Computed values

gadolinium manganese silicide (GdMnSi) (P4/nmm, tetragonal) / PBEsol+SOC / density of states within about 0.4 eV of the Fermi level: 0.864 states/eV per atom / largest spin moment on one atom: 6.861 μB / largest orbital moment on one atom, in size: 0.024 μB
Zr3Ti2Pt3 (P63/mcm), neutral Ti interstitial, 32-atom cell, from the pure elements / PET-MAD-S 1.6 (machine-learned potential) / defect formation energy: 2.3 eV